Calculated properties

KCuSe (space group P6$_{3}$/mmc), point defect P$_{Se}$, substitution level 1/8
functional: DFT (r2SCAN)
remark: doubtful
calculated maximum bandgap in the neighbourhood of the Fermi energy: 0.445 eV

BSF (space group Amm2), Se substituting for S, 1 in 8
functional: r²SCAN0
calculated maximum bandgap in the neighbourhood of the Fermi energy: 4.463 eV
calculated highest occupied to lowest unoccupied eigenvalue gap: 4.463 eV

BaCu$_{2}$O$_{4}$ (space group I4$_{1}$/a)
functional: hybrid DFT (HSE06)
calculated maximum bandgap in the neighbourhood of the Fermi energy: 2.009 eV
calculated highest occupied to lowest unoccupied eigenvalue gap: 2.009 eV

BaUO$_{4}$ (space group Pbcm)
functional: hybrid DFT (HSE06)
calculated maximum bandgap in the neighbourhood of the Fermi energy: 4.051 eV
calculated highest occupied to lowest unoccupied eigenvalue gap: 4.051 eV

La$_{3}$NTe$_{3}$ (space group C2/m), point defect P$_{Te}$ (next to 5 La and 1 Te), doped with 5.56% phosphorus
functional: hybrid DFT (HSE06)
calculated maximum bandgap in the neighbourhood of the Fermi energy: 1.137 eV
calculated highest occupied to lowest unoccupied eigenvalue gap: 1.137 eV
total spin moment m$_{s}$ of the cell: 1 μB
largest on-site spin moment: 0.387 μB

rh-In$_{2}$O$_{3}$, point defect Li$_{In}$, doped with 25% lithium
functional: SCAN
calculated maximum bandgap in the neighbourhood of the Fermi energy: 2.316 eV
calculated highest occupied to lowest unoccupied eigenvalue gap: 0.000 eV
observed: undoped In2O3 (corundum (α), R-3c): optical gap 3.7 eV

Ga$_{2}$Al$_{4}$P$_{3}$As$_{3}$ (space group P3m1)
functional: hybrid DFT (HSE06)
calculated maximum bandgap in the neighbourhood of the Fermi energy: 1.963 eV
calculated highest occupied to lowest unoccupied eigenvalue gap: 1.963 eV

double perovskite Ba$_{2}$LuSbO$_{6}$, point defect He$_{i}^{0}$, 40-atom host supercell
functional: DFT (r2SCAN)
calculated maximum bandgap in the neighbourhood of the Fermi energy: 4.315 eV
calculated highest occupied to lowest unoccupied eigenvalue gap: 4.315 eV

In5GaTeSe5, neutral Te-on-Se antisite (site 2 of 5) in a sheet, 36-atom cell
functional: hybrid DFT (HSE06)
calculated maximum bandgap in the neighbourhood of the Fermi energy: 2.277 eV
calculated highest occupied to lowest unoccupied eigenvalue gap: 2.277 eV

Hf$_{2}$TiGeO$_{8}$ (space group P2/m), point defect La$_{Hf}$, substitution level 1/4
functional: DFT (PBEsol)
remark: doubtful
calculated maximum bandgap in the neighbourhood of the Fermi energy: 2.095 eV

Mg$_{2}$C$_{3}$ (space group C2/m)
functional: DFT (r2SCAN)
calculated maximum bandgap in the neighbourhood of the Fermi energy: 1.864 eV
calculated highest occupied to lowest unoccupied eigenvalue gap: 1.864 eV

Cu$_{2}$HgSiSe$_{2}$Te$_{2}$ (space group C2)
functional: M05
calculated maximum bandgap in the neighbourhood of the Fermi energy: 1.812 eV
calculated highest occupied to lowest unoccupied eigenvalue gap: 1.812 eV

CsAu$_{3}$S$_{2}$ (space group P-3m1)
functional: B3LYP
remark: doubtful: the step to a band edge, which was taken from another method's bands, may not hold here
calculated maximum bandgap in the neighbourhood of the Fermi energy: 3.870 eV
calculated highest occupied to lowest unoccupied eigenvalue gap: 3.870 eV

Ga$_{6}$Te$_{5}$Se, two-dimensional crystal
functional: hybrid DFT (HSE06)
calculated maximum bandgap in the neighbourhood of the Fermi energy: 2.185 eV
calculated highest occupied to lowest unoccupied eigenvalue gap: 2.185 eV

scheelite-type YVO$_{4}$, point defect W$_{V}$, substitution level 1/4
functional: B3LYP
calculated maximum bandgap in the neighbourhood of the Fermi energy: 3.103 eV
calculated highest occupied to lowest unoccupied eigenvalue gap: 0.000 eV
total spin moment m$_{s}$ of the cell: 1 μB
largest on-site spin moment: 0.492 μB
observed: undoped YVO4 (I41/amd): band gap 3.5 eV

Zn2TiO4 (space group P4322), Ge substituting for Zn (6-fold site), 1 in 8
functional: DSH
calculated maximum bandgap in the neighbourhood of the Fermi energy: 2.527 eV
calculated highest occupied to lowest unoccupied eigenvalue gap: 1.772 eV
observed: undoped Zn2TiO4 (cubic inverse spinel, Fd-3m): optical gap 3.56 eV (direct Tauc plot, phase assigned within multiphase powder, diffuse reflectance Tauc plot)

ordered Hg$_{0.5}$Zn$_{0.5}$Se (space group P-4m2), point defect As$_{Se}$, substitution level 1/16
functional: hybrid DFT (HSE06)
calculated maximum bandgap in the neighbourhood of the Fermi energy: 0.687 eV
calculated highest occupied to lowest unoccupied eigenvalue gap: 0.000 eV

Cd$_{5}$HgSe$_{6}$ (space group Cm), point defect As$_{Se}$ (site 4 of 6), substitution level 1/18
functional: hybrid DFT (HSE06)
remark: doubtful
calculated maximum bandgap in the neighbourhood of the Fermi energy: 0.397 eV

GaPSe$_{4}$ (space group P-42c)
functional: HSE06+D3
calculated maximum bandgap in the neighbourhood of the Fermi energy: 2.522 eV
calculated highest occupied to lowest unoccupied eigenvalue gap: 2.522 eV

Cu$_{2}$CdSiSe$_{4}$ (space group Pmn2$_{1}$), point defect B$_{Si}$, substitution level 1/4
functional: hybrid DFT (HSE06)
calculated maximum bandgap in the neighbourhood of the Fermi energy: 1.622 eV
calculated highest occupied to lowest unoccupied eigenvalue gap: 0.000 eV

InAl$_{7}$P$_{2}$As$_{6}$ (space group R3m)
functional: DFT (r2SCAN)
calculated maximum bandgap in the neighbourhood of the Fermi energy: 1.710 eV
calculated highest occupied to lowest unoccupied eigenvalue gap: 1.710 eV

Ba$_{4}$NiSbO$_{8}$ (space group P2/m), point defect Lu$_{Ba}$ (site 2 of 2), substitution level 1/8
functional: hybrid DFT (HSE06)
calculated maximum bandgap in the neighbourhood of the Fermi energy: 2.467 eV
calculated highest occupied to lowest unoccupied eigenvalue gap: 0.000 eV
total spin moment m$_{s}$ of the cell: 3 μB
largest on-site spin moment: 1.522 μB

V2OF4 (space group P-1)
functional: r²SCAN+D3(BJ)
calculated maximum bandgap in the neighbourhood of the Fermi energy: 0.985 eV
calculated highest occupied to lowest unoccupied eigenvalue gap: 0.985 eV

Sr$_{4}$RuGaO$_{8}$ (space group Cmmm), point defect V$_{O}^{0}$ (next to 1 Ru), 28-atom host supercell
functional: HSE12s
remark: not the ground state; doubtful
calculated maximum bandgap in the neighbourhood of the Fermi energy: 1.470 eV